DFT results

INT1 on the aqueous pathway for OH⁻ scission of the Si–Si bond of the silicon model cluster Si(OH)₃–SiF₃, 3 further explicit waters, etchant at 1 mol/L, associative path; at this point: adduct
functional: B3LYP-D4/C-PCM
d(Si–Si) for the bond to the leaving group: 2.434 Å

second intermediate in the aqueous oxidation of the Si-Si bond of SiF3-SiF3 (a cluster model of silicon) by peracetic acid, 3 further explicit waters, etchant at 1 mol/L, multistep oxidation; at this point: with the bond whole
functional: B3LYP-D4/C-PCM
d(Si–Si) for the bond to the leaving group: 2.345 Å

first transition structure for aqueous HF₂⁻ scission of the Si-Si bond of the silicon cluster model SiH₂(SiH₃)-SiH₃, 4 further explicit waters, etchant at 1 mol/L, associative path; at this point: Si-F forms and 2 H transfers
functional: B3LYP-D4/C-PCM
d(Si–Si) for the bond to the leaving group: 2.420 Å
absolute value of the imaginary frequency: 135 cm-1
length of the partially formed Si-F bond: 2.094 Å
angle between the forming bond and the leaving-group bond: 177 degrees

third intermediate in the aqueous cleavage of the Si-Si bond of SiF3-SiH(SiH3)2 (a cluster model of silicon) by F⁻, 3 further explicit waters, etchant at 1 mol/L, associative path; at this point: with the bond broken and a new group on the center
functional: B3LYP-D4/C-PCM
d(Si–Si) for the bond to the leaving group: 5.240 Å
silicon–oxygen distance in the new bond: 1.705 Å
angle between the newly formed bond and the leaving-group bond: 40 degrees

intermediate in the aqueous cleavage of the Si-Si bond of SiF3-SiH2SiH3 (a cluster model of silicon) by water, 3 further explicit waters, in pure water, associative path; at this point: adduct
functional: B3LYP-D4/C-PCM
d(Si–Si) for the bond to the leaving group: 2.345 Å
silicon–oxygen distance in the new bond: 1.695 Å
angle between the newly formed bond and the leaving-group bond: 122 degrees

transition state in the aqueous cleavage of the Si-Si bond of SiH3-SiH3 (a cluster model of silicon) by HF, no further explicit waters, etchant at 1 mol/L, direct path with no adduct; at this point: Si-F forms, Si-Si breaks and H transfer
functional: B3LYP-D4/C-PCM
d(Si–Si) for the bond to the leaving group: 2.610 Å
absolute value of the imaginary frequency: 1080 cm-1
length of the partially formed Si-F bond: 2.328 Å
angle between the forming bond and the leaving-group bond: 77 degrees

second transition state in the aqueous oxidation of the Si-Si bond of SiF2-Si on an edge of a ten-atom cage cut from silicon and capped with H, as on a (100) face (a cluster model of silicon) by H2O2 with F⁻, 3 further explicit waters, etchant at 1 mol/L, its parts already together, multistep oxidation; at this point: 2 Si-O bonds form, Si-Si breaks, O-O breaks and 3 H transfers
functional: B3LYP-D4/C-PCM
d(Si–Si) for the bond to the leaving group: 2.533 Å
absolute value of the imaginary frequency: 527 cm-1
length of the partially formed Si-O bond: 1.882 Å
angle between the forming bond and the leaving-group bond: 72 degrees

second transition state in the aqueous cleavage of the Si-Si bond of SiF3-SiH2PH2 (a cluster model of phosphorus-doped silicon) by HF, 3 further explicit waters, etchant at 1 mol/L, associative path; at this point: Si-Si breaks and H transfer
functional: B3LYP-D4/C-PCM
d(Si–Si) for the bond to the leaving group: 3.101 Å
absolute value of the imaginary frequency: 162 cm-1

transition state in the aqueous cleavage of the Si-Si bond of SiH(OH)2-SiH3 (a cluster model of silicon) by water (helped by H3PO4), 3 further explicit waters, etchant at 1 mol/L, direct path with no adduct; at this point: Si-O forms, Si-Si breaks and 2 H transfers
functional: B3LYP-D4/C-PCM
d(Si–Si) for the bond to the leaving group: 3.104 Å
absolute value of the imaginary frequency: 131 cm-1
length of the partially formed Si-O bond: 1.691 Å
angle between the forming bond and the leaving-group bond: 176 degrees

the seventh transition state in the aqueous oxidation of the Si-Si bond of SiF3-SiF3 (a cluster model of silicon) by H2O2, 3 further explicit waters, etchant at 1 mol/L, multistep oxidation; at this point: 2 Si-O bonds form, Si-Si breaks, O-O breaks and H transfer
functional: B3LYP-D4/C-PCM
d(Si–Si) for the bond to the leaving group: 2.466 Å
absolute value of the imaginary frequency: 424 cm-1
length of the partially formed Si-O bond: 3.906 Å
angle between the forming bond and the leaving-group bond: 97 degrees

fourth transition state in the aqueous cleavage of the Si-Si bond of SiF3-SiH(SiH3)2 (a cluster model of silicon) by water, 3 further explicit waters, in pure water, associative path; at this point: Si-Si breaks and 2 H transfers
functional: B3LYP-D4/C-PCM
d(Si–Si) for the bond to the leaving group: 3.254 Å
absolute value of the imaginary frequency: 133 cm-1

third transition state (TS3) in the aqueous cleavage of the Si-Si bond of SiH(SiH₃)₂-SiH₃, a cluster model of silicon, by OH⁻, 2 further explicit waters, etchant at 1 mol/L, associative path; at this point: H transfer
functional: B3LYP-D4/C-PCM
d(Si–Si) for the bond to the leaving group: 4.026 Å
absolute value of the imaginary frequency: 1003 cm-1

transition state in the aqueous oxidation of the Si-Si bond of SiH3-SiH3 (a cluster model of silicon) by H2O2, no further explicit waters, etchant at 1 mol/L, one-step oxidation; at this point: 2 Si-O bonds form, Si-Si breaks and O-O breaks
functional: B3LYP-D4/C-PCM
d(Si–Si) for the bond to the leaving group: 2.370 Å
absolute value of the imaginary frequency: 175 cm-1
length of the partially formed Si-O bond: 2.112 Å
angle between the forming bond and the leaving-group bond: 78 degrees

the intermediate in the aqueous cleavage of the Si-Si bond of Si(OH)3-SiH2SiH3 (a cluster model of silicon) by HF2⁻, 3 further explicit waters, etchant at 1 mol/L, associative path; at this point: adduct
functional: B3LYP-D4/C-PCM
d(Si–Si) for the bond to the leaving group: 2.351 Å
silicon–fluorine distance in the new bond: 1.766 Å
angle between the newly formed bond and the leaving-group bond: 87 degrees

TS1 of aqueous Si-Si oxidation by HO₂⁻ in the Si cluster model Si(SiH₃)(OH)₂-SiH₃, 6 further explicit waters, etchant at 1 mol/L, multistep oxidation; at this point: Si-O forms
functional: B3LYP-D4/C-PCM
d(Si–Si) for the bond to the leaving group: 2.393 Å
absolute value of the imaginary frequency: 92 cm-1
length of the partially formed Si-O bond: 2.179 Å
angle between the forming bond and the leaving-group bond: 178 degrees

second transition state in the aqueous oxidation of the Si-Si bond of SiH3-SiH3 (a cluster model of silicon) by H2O2 with HCl, 3 further explicit waters, etchant at 1 mol/L, its parts already together, multistep oxidation; at this point: Si-O forms, Si-Si breaks and O-O breaks
functional: B3LYP-D4/C-PCM
d(Si–Si) for the bond to the leaving group: 2.397 Å
absolute value of the imaginary frequency: 233 cm-1

intermediate in the aqueous oxidation of the Si-Si bond of SiF3-SiH3 (a cluster model of silicon) by peracetic acid with HF, 3 further explicit waters, etchant at 1 mol/L, its parts already together, multistep oxidation; at this point: adduct
functional: B3LYP-D4/C-PCM
d(Si–Si) for the bond to the leaving group: 2.357 Å
silicon–oxygen distance in the new bond: 1.825 Å
angle between the newly formed bond and the leaving-group bond: 87 degrees

fourth transition state in the aqueous cleavage of the Si-Si bond of SiH2(NH2)-SiH3 (a cluster model of silicon-rich nitride) by HF2⁻, 3 further explicit waters, etchant at 1 mol/L, associative path; at this point: H transfer
functional: B3LYP-D4/C-PCM
d(Si–Si) for the bond to the leaving group: 4.138 Å
absolute value of the imaginary frequency: 1338 cm-1

INT1 on the aqueous pathway for OH⁻ scission of the Si–Si bond of the silicon model cluster Si(OH)₃–Si(SiH₃)₃, 3 further explicit waters, etchant at 1 mol/L, associative path; at this point: adduct
functional: B3LYP-D4/C-PCM
d(Si–Si) for the bond to the leaving group: 2.378 Å

intermediate in the aqueous oxidation of the Si-Si bond of SiF3-Si(SiH3)(GeH3)2 (a cluster model of SiGe) by H2O2, 3 further explicit waters, etchant at 1 mol/L, multistep oxidation; at this point: adduct
functional: B3LYP-D4/C-PCM
d(Si–Si) for the bond to the leaving group: 2.358 Å
silicon–oxygen distance in the new bond: 1.801 Å
angle between the newly formed bond and the leaving-group bond: 86 degrees